Calculated properties

InAlCl6 (space group C2) by HSE06+D3 => E_onset (α = 10 μm⁻¹) 5.650 eV, reflectivity at 589 nm 7.921 %, 589 nm refractive index 1.783, optical constant k at λ = 589 nm 0.000, 193 nm refractive index 2.047, optical constant k at λ = 193 nm 0.356
Mg2As2O7 (space group P-1) by PBE0-1/3 => E_onset (α = 10 μm⁻¹) 7.888 eV, reflectivity at 589 nm 5.723 %, 589 nm refractive index 1.629, optical constant k at λ = 589 nm 0.000, 193 nm refractive index 1.794, optical constant k at λ = 193 nm 0.000
MgAl2SnO6 (space group P-3m1) by HSE06+D3(BJ) => E_onset (α = 10 μm⁻¹) 6.221 eV, reflectivity at 589 nm 7.571 %, 589 nm refractive index 1.758, optical constant k at λ = 589 nm 0.036, 193 nm refractive index 1.982, optical constant k at λ = 193 nm 0.202
Pb3Te2Br2 (space group C2/m, #12), +1.5% biaxial strain in the (001) plane, other dimensions held by PBEsol => E_onset (α = 10 μm⁻¹) 1.669 eV, reflectivity at 589 nm 47.79 %, 589 nm refractive index 4.593, optical constant k at λ = 589 nm 1.977, 193 nm refractive index 1.190, optical constant k at λ = 193 nm 1.227
Sr2SnF8 (space group C2/m, #12) by HLE17 => E_onset (α = 10 μm⁻¹) 7.338 eV, reflectivity at 589 nm 2.752 %, 589 nm refractive index 1.398, optical constant k at λ = 589 nm 0.000, 193 nm refractive index 1.540, optical constant k at λ = 193 nm 0.018
silica (SiO2) (space group P-3m1, #164) by r2SCAN+D3(BJ) => E_onset (α = 10 μm⁻¹) 8.696 eV, reflectivity at 589 nm 6.666 %, 589 nm refractive index 1.696, optical constant k at λ = 589 nm 0.000, 193 nm refractive index 1.827, optical constant k at λ = 193 nm 0.000; vs experimental value: SiO2 (amorphous, fused silica): refractive index = 1.55 (at 200 nm)
SrBi2O6 (space group P-31m), +2% uniaxial strain along [11-20] by MS1 => E_onset (α = 10 μm⁻¹) 2.535 eV, reflectivity at 589 nm 18.30 %, 589 nm refractive index 2.482, optical constant k at λ = 589 nm 0.166, 193 nm refractive index 2.064, optical constant k at λ = 193 nm 0.675
cubic perovskite potassium niobate, -1% uniaxial strain along [001] by HISS => E_onset (α = 10 μm⁻¹) 4.453 eV, reflectivity at 589 nm 14.56 %, 589 nm refractive index 2.234, optical constant k at λ = 589 nm 0.000, 193 nm refractive index 2.378, optical constant k at λ = 193 nm 1.304; vs experimental value: unstrained KNbO3 (Amm2): refractive index = 2.3
Al2SiO5 (space group Pnnm) by LAK => E_onset (α = 10 μm⁻¹) 8.104 eV, reflectivity at 589 nm 5.425 %, 589 nm refractive index 1.607, optical constant k at λ = 589 nm 0.000, 193 nm refractive index 1.776, optical constant k at λ = 193 nm 0.038; vs experimental value: refractive index = 1.639 (andalusite)
calcium hexafluorosilicate (CaSiF6) (space group R-3, #148) by PBEsol => E_onset (α = 10 μm⁻¹) 8.854 eV, reflectivity at 589 nm 2.761 %, 589 nm refractive index 1.399, optical constant k at λ = 589 nm 0.000, 193 nm refractive index 1.485, optical constant k at λ = 193 nm 0.000
ZnCdGe2P3As (space group P1, #1) by HSE06 => E_onset (α = 10 μm⁻¹) 2.385 eV, reflectivity at 589 nm 34.68 %, 589 nm refractive index 3.856, optical constant k at λ = 589 nm 0.185, 193 nm refractive index 1.862, optical constant k at λ = 193 nm 2.725
HfZrMo4O16 (space group C2, #5) by r2SCANh => E_onset (α = 10 μm⁻¹) 4.475 eV, reflectivity at 589 nm 15.19 %, 589 nm refractive index 2.277, optical constant k at λ = 589 nm 0.000, 193 nm refractive index 2.120, optical constant k at λ = 193 nm 1.393
copper(I) dicyanamide (CuC2N3) (space group Cmcm, #63), +3.6% shear strain between [001] and [100] by rev-vdW-DF2 => E_onset (α = 10 μm⁻¹) 2.615 eV, reflectivity at 589 nm 19.26 %, 589 nm refractive index 2.564, optical constant k at λ = 589 nm 0.000, 193 nm refractive index 1.506, optical constant k at λ = 193 nm 1.277
Ag3P11 (space group Cm, #8), -1% biaxial strain in the (100) plane by PBEsol => E_onset (α = 10 μm⁻¹) 1.621 eV, reflectivity at 589 nm 43.46 %, 589 nm refractive index 4.501, optical constant k at λ = 589 nm 1.257, 193 nm refractive index 1.627, optical constant k at λ = 193 nm 2.313
Li9NTe3 (space group Pm-3m, #221) by r²SCAN => E_onset (α = 10 μm⁻¹) 4.037 eV, reflectivity at 589 nm 17.91 %, 589 nm refractive index 2.467, optical constant k at λ = 589 nm 0.000, 193 nm refractive index 2.015, optical constant k at λ = 193 nm 2.301
cesium hexafluorotantalate (CsTaF6) (space group R-3m, #166) by r²SCAN => E_onset (α = 10 μm⁻¹) 7.255 eV, reflectivity at 589 nm 4.366 %, 589 nm refractive index 1.528, optical constant k at λ = 589 nm 0.000, 193 nm refractive index 1.815, optical constant k at λ = 193 nm 0.000
CuGa4AlTe8 (space group P-42m, #111), -1.5% uniaxial strain along [001] by PBEsol => E_onset (α = 10 μm⁻¹) 1.399 eV, reflectivity at 589 nm 38.31 %, 589 nm refractive index 3.904, optical constant k at λ = 589 nm 1.124, 193 nm refractive index 1.240, optical constant k at λ = 193 nm 2.245
orthorhombic mercuric oxide, -2.4% uniaxial strain along [010], other dimensions held by HSE06+D3(BJ) => E_onset (α = 10 μm⁻¹) 3.390 eV, reflectivity at 589 nm 18.75 %, 589 nm refractive index 2.527, optical constant k at λ = 589 nm 0.000, 193 nm refractive index 2.196, optical constant k at λ = 193 nm 1.326; vs experimental value: unstrained HgO (Pnma): refractive index = 2.5 (293 K)
oxygen (O) (space group P4_2/mnm, #136) by rev-vdW-DF2 => E_onset (α = 10 μm⁻¹) 5.887 eV, reflectivity at 589 nm 3.196 %, 589 nm refractive index 1.435, optical constant k at λ = 589 nm 0.000, 193 nm refractive index 2.217, optical constant k at λ = 193 nm 0.798; vs experimental value: O2 (solid): refractive index = 1.25 (4 K)
In2SSe2 (space group I4_1md, #109), at 2 GPa by r²SCAN => E_onset (α = 10 μm⁻¹) 3.041 eV, reflectivity at 589 nm 20.12 %, 589 nm refractive index 2.623, optical constant k at λ = 589 nm 0.091, 193 nm refractive index 1.813, optical constant k at λ = 193 nm 1.996
barium orthostannate (Ba2SnO4) (space group Fddd, #70) by DD-r2SCANH => E_onset (α = 10 μm⁻¹) 6.206 eV, reflectivity at 589 nm 7.495 %, 589 nm refractive index 1.754, optical constant k at λ = 589 nm 0.000, 193 nm refractive index 2.153, optical constant k at λ = 193 nm 0.204
La3Cu3Sb4 (space group I-43d, #220), at 6 GPa by HSE06 => E_onset (α = 10 μm⁻¹) 1.376 eV, reflectivity at 589 nm 55.59 %, 589 nm refractive index 4.708, optical constant k at λ = 589 nm 3.135, 193 nm refractive index 1.440, optical constant k at λ = 193 nm 2.507
germanium tetrafluoride (GeF4) (space group I-43m, #217), at 1 GPa by r2SCAN+D3(BJ) => E_onset (α = 10 μm⁻¹) 6.611 eV, reflectivity at 589 nm 3.160 %, 589 nm refractive index 1.432, optical constant k at λ = 589 nm 0.000, 193 nm refractive index 1.718, optical constant k at λ = 193 nm 0.064
Na2CdBr4 (space group Cmmm, #65), -0.75% uniaxial strain along [001] by mTASK => E_onset (α = 10 μm⁻¹) 5.886 eV, reflectivity at 589 nm 5.436 %, 589 nm refractive index 1.608, optical constant k at λ = 589 nm 0.000, 193 nm refractive index 2.001, optical constant k at λ = 193 nm 0.317
beta-tin monosulfide (space group Cmcm, #63) by LDA => E_onset (α = 10 μm⁻¹) 1.263 eV, reflectivity at 589 nm 56.35 %, 589 nm refractive index 5.319, optical constant k at λ = 589 nm 2.968, 193 nm refractive index 1.045, optical constant k at λ = 193 nm 2.041; vs experimental value: SnS (orthorhombic): refractive index = 3.6 (single crystal, infrared, extrapolated to zero wavelength, excluding lattice and free-carrier parts, infrared reflection)
wadsleyite (magnesium orthosilicate) (space group Imma, #74) by r2SCANh => E_onset (α = 10 μm⁻¹) 7.936 eV, reflectivity at 589 nm 5.853 %, 589 nm refractive index 1.638, optical constant k at λ = 589 nm 0.000, 193 nm refractive index 1.811, optical constant k at λ = 193 nm 0.002; vs experimental value: refractive index = 1.702 (β, polycrystal, at 589 nm, mean index, very fine-grained pseudo-isotropic sample)
H4GeNCl3 (space group R3, #146) by Hartree-Fock => E_onset (α = 10 μm⁻¹) 9.477 eV, reflectivity at 589 nm 4.629 %, 589 nm refractive index 1.548, optical constant k at λ = 589 nm 0.000, 193 nm refractive index 1.651, optical constant k at λ = 193 nm 0.000
HfRuFeGe (space group F-43m, #216) by SCAN+rVV10 => E_onset (α = 10 μm⁻¹) 1.374 eV, reflectivity at 589 nm 52.52 %, 589 nm refractive index 5.602, optical constant k at λ = 589 nm 1.900, 193 nm refractive index 1.969, optical constant k at λ = 193 nm 3.019
MgPb3S2SeTe (space group I4mm, #107), +1.6% uniaxial strain along [110], other dimensions held by r²SCAN => E_onset (α = 10 μm⁻¹) 1.804 eV, reflectivity at 589 nm 42.96 %, 589 nm refractive index 4.541, optical constant k at λ = 589 nm 1.068, 193 nm refractive index 1.307, optical constant k at λ = 193 nm 1.863
BaBi2HfO6 (space group R3, #146), on the lattice of SrBi2HfO6 by HSE06 => E_onset (α = 10 μm⁻¹) 4.206 eV, reflectivity at 589 nm 14.67 %, 589 nm refractive index 2.242, optical constant k at λ = 589 nm 0.000, 193 nm refractive index 2.738, optical constant k at λ = 193 nm 1.124
SnS2O6 (space group P-3m1, #164) by DD-RSH-CAM => E_onset (α = 10 μm⁻¹) 6.301 eV, reflectivity at 589 nm 6.261 %, 589 nm refractive index 1.667, optical constant k at λ = 589 nm 0.000, 193 nm refractive index 2.290, optical constant k at λ = 193 nm 0.375
AuZnI3 (space group C2/m, #12) by GW (G0W0@r2SCAN) (remark: doubtful: the cell's symmetry or starting geometry may have kept it from a lower structure) => E_onset (α = 10 μm⁻¹) 2.908 eV, reflectivity at 589 nm 19.01 %, 589 nm refractive index 2.546, optical constant k at λ = 589 nm 0.002, 193 nm refractive index 2.424, optical constant k at λ = 193 nm 1.106